First-principles data

When an isolated pair of neutral S and Re atoms (lowest electronic state found, relative to the separate atoms) is calculated with scalar-relativistic Hartree-Fock (remark: not checked against measurements; lacks spin-orbit coupling, which matters here), the interaction energy at a separation of 1.6 Å is 7.511 eV, the interaction energy at a separation of 1.8 Å is 1.154 eV and the interaction energy at a separation of 2 Å is -1.148 eV.
We ran PBEsol ΔSCF on r²SCAN+rVV10 geometries on a C atom (in C6H16HfN2; bonded to 3 H and N; one of 2 alike) of the adsorbed product of the step O-H* + O-Hf(NEtMe)3* → (O)2Hf(NEtMe)2* + HNEtMe (earlier: Hf(NEtMe)4 binds at O-H and loses NEtMe as HNEtMe) on surface-hydroxylated (0001) α-Al₂O₃ (areal density of bridging OH = 15.3 nm⁻²) (coverage 0.73 × 10¹⁴ cm⁻²) (remark: not checked against measurements; the product may have lower forms) and found that its C 1s core-electron binding energy (CEBE) relative to that of C with 3 H and one N as bonded neighbors in the free TEMAH molecule is -1.09 eV.
We ran B2GP-PLYP-D3(BJ)//ωB97X-D3(BJ) on the gas-phase dissociative electron attachment e⁻ + AlCl2(OPh) → AlCl(OPh) + Cl⁻ (remark: not checked against measurements) and found that its 0 K thermochemical limit for the reaction is 1.44 eV.
We ran a collision-limit estimate on ωB97M-V//PBE0-D3(BJ) on the gas-phase reaction PdCl2(PMe3)2 → PdCl(PMe3)2 + Cl (remark: not checked against measurements) and found that its log10 of an upper bound on the high-pressure rate constant in s⁻¹ at 200 °C is -22.3, its log10 of an upper bound on the high-pressure rate constant in s⁻¹ at 300 °C is -15.4 and its log10 of an upper bound on the high-pressure rate constant in s⁻¹ at 400 °C is -10.5.
When an In atom (bonded to 5 O; to 6 O without the defect; 2.52 Å from the defect) at an O vacancy (charge 0; the missing O was bonded to 3 In and 1 Ga; nearest metals In at 2.0 Å, Ga at 2.0 Å, In at 2.2 Å, In at 2.5 Å and Zn at 3.5 Å) in low-density a-InGaZnO₄ model with ρ = 4.75 g·cm⁻³ is calculated with HSE06 on r²SCAN geometries (remark: such values missed their lab check, which had only other elements; a learned potential made the glass), the ¹¹⁵In quadrupolar coupling constant C_Q is 129 MHz.
We ran PBE0-D3(BJ) on gaseous Co(MeCp)(cod) (cod: 1,5-cyclooctadiene) and found that its minimum Co-C distance from the central atom to a ligand is 1.994 Å, its longest Co–C coordination distance at the Co center is 2.092 Å, its intrinsic atomic orbital charge on the central Co is 0.84 e and its Bader partial charge on the Co centre is 0.64 e.
We ran r²SCAN ΔSCF on r²SCAN+rVV10 geometries on a C atom (bonded to H, 2 C and Pt; one of 3 alike) of intact adsorbed Pt(MeCp)Me3 on bare CoSi2(111), ending in a Si-Co-Si trilayer (coverage 0.91 per nm²) (remark: not checked against measurements) and found that its core-level C 1s binding-energy shift (relative to C bonded to H, 2 C and Pt in gaseous Pt(MeCp)Me3, 1.43, 1.43 and 2.33 Å from its heavy neighbours, after adding the adsorbate-free surface's work function) is -0.08 eV, its initial-state part of the C 1s shift (relative to C bonded to H, 2 C and Pt in gaseous Pt(MeCp)Me3, 1.43, 1.43 and 2.33 Å from its heavy neighbours, after adding the adsorbate-free surface's work function) is 1.97 eV and its final-state (screening) part of the C 1s shift (relative to C bonded to H, 2 C and Pt in gaseous Pt(MeCp)Me3, 1.43, 1.43 and 2.33 Å from its heavy neighbours, after adding the adsorbate-free surface's work function) is -2.05 eV.
We ran transition-state theory with Eckart tunneling on PW6B95-D3(BJ)//ωB97X-D3(BJ) on the gas-phase formation of SiH₃SiF₃ and HF from SiF₄ and SiH₄ by silylation (remark: not checked against measurements) and found that its decadic logarithm of the reaction rate constant in cm³ per molecule per second at 100 °C in the high-pressure limit is -52.1, its decadic logarithm of the reaction rate constant in cm³ per molecule per second at 200 °C in the high-pressure limit is -43.7, its decadic logarithm of the reaction rate constant in cm³ per molecule per second at 300 °C in the high-pressure limit is -38.1 and its decadic logarithm of the reaction rate constant in cm³ per molecule per second at 400 °C in the high-pressure limit is -34.2.
When the reaction [C4H9S]* + Ru(tmm)(CO)3 → [C4H9S]Ru(tmm)(CO)2* + CO (Ru(tmm)(CO)3 = tricarbonyl(trimethylenemethane)ruthenium) at a full inhibitor layer of butanethiol (bound by BuSH → C4H9S* + ½ H2; 5.7 per nm²), less one molecule per cell, on clean Ru(0001) surface (surface cell area 1.57 nm², p = 10 Pa) is calculated with transition-state theory on r²SCAN+rVV10 (remark: not checked against measurements; from a constrained structure, not a true saddle; the true top may be higher; with estimated vibrations), the log10(A / s⁻¹) for the reaction from the adsorbed state at 250 °C is 12.5 and the log10 of the rate constant from the adsorbed state in s⁻¹ at 250 °C is -1.9.
When the reaction Si-N + HF → Si-F + H-N of one molecule with one Si-N bond in H-containing amorphous SiBCN (8 at.% H, simulated as Si₂₈B₂₄N₅₄C₈H₁₀) (TS for attack on Si at one typical site: 1.78 Å bond, Si with 4 N neighbors, leaving N with 3 Si neighbors, angles to the bond 111° and 122°) is calculated with r²SCAN+rVV10 (remark: the glass is a bond-switching model), the q_Bader(attacked Si) is 3.07 e, the Bader charge on the leaving N atom is -2.22 e, the atoms-in-molecules (AIM) net charge of the molecule's fluorine is -0.79 e and the Bader charge on the transferred H atom is 0.63 e.
We ran RPBE + Boltzmann transport with electron-phonon scattering on CrB-type scandium monosilicide (with b the longest axis and c the shortest) (remark: the same calculation in r2SCAN missed its lab check) and found that its ρa(295 K), phonon-limited is 50.6 micro-ohm cm, its ρph along the b axis at 295 K is 32.0 micro-ohm cm, its electrical resistivity due to phonon scattering at 295 K, current along c is 9.32 micro-ohm cm, its phonon-limited ρ (295 K, from direction-averaged σ) is 18.9 micro-ohm cm and its electron mean free path λ at 295 K, from the ρλ product and the phonon-limited resistivity is 8.43 nm.
We ran HSE06 (partly with r²SCAN force constants) + T-matrix and Boltzmann transport on C_O in zinc monoxide (charge state 0, 2 unpaired spins, defect concentration 1e20 cm⁻³, isotropic average) (remark: the same calculation in r2SCAN missed its lab check; leaves out scattering by the defect's spin or reorientation; the change in the bonds probably reaches beyond the atoms calculated; from a small supercell, whose images affect the defect strongly) and found that its phonon thermal conductivity at 300 K with mean free paths limited to 20 nm by boundary scattering is 9.65 W m-1 K-1, its phonon thermal conductivity at 300 K with mean free paths limited to 100 nm by boundary scattering is 17.0 W m-1 K-1 and its phonon thermal conductivity at 300 K with mean free paths limited to 1000 nm by boundary scattering is 24.8 W m-1 K-1.